formula & space group & functional & maximum local magnetic moment [Bohr magnetons] & volume magnetization μ_0M [T] & E(lowest non-FM order) − E(FM) [meV per magnetic atom] \\
\hline
LiCoWCl6 & P2 & r²SCAN+U & 2.67 & 0.00 & -180 \\